[r2SCAN-L] CrTa2Ba3O9 in P-3m1, No. 164, -1% strain applied along the [0001] axis: electronic density of states near the Fermi level (within about 0.4 eV) = 0.145 states/eV per atom, spin polarization near the Fermi level = -73.39 %, largest local spin magnetic moment μ_spin = 2.365 μ_B